eta-Mn3N2 (space group I4/mmm), (110) surface, 5.9 Å film | SevenNet-0 (machine-learned potential) (remark: not the ground state) | specific surface energy 0.84 J m⁻²
YAlSi(1 1 0) (space group I4$_{1}$md, No. 109), 5.7 Å film | GGA-PBEsol | specific surface energy 1.26 J m⁻²
Ni3Sn (space group P63/mmc), (0001) surface, 8.4 Å film | PET-OMat-S (machine-learned potential) | specific surface energy 1.40 J m⁻²
BaCrO$_{4}$(0 0 1) (space group Cmcm, No. 63), 11.9 Å film | r²SCAN | specific surface energy 0.26 J m⁻²